{"formula": "hydroxylated monoclinic HfO2 (-111) facet with 2.3 terminal OH and 2.3 μ-OH groups per nm²", "case": "O atom (bonded to C, and to Hf of the surface; accepting an H bond from O) of intact adsorbed 2,2,6,6-tetramethyl-3,5-heptanedione (enol), adsorbate coverage of 0.57 per nm²", "xc": "r2SCAN+rVV10", "remark": "at best metastable, as a reacted form is lower", "bonded O–C distance [Å]": 1.27, "d(O–Hf_surf) [Å]": 2.31, "r(H···A) as hydrogen-bond acceptor from O–H [Å]": 1.73, "vertical distance above the highest heavy atom of the adsorbate-free surface [Å]": 0.7}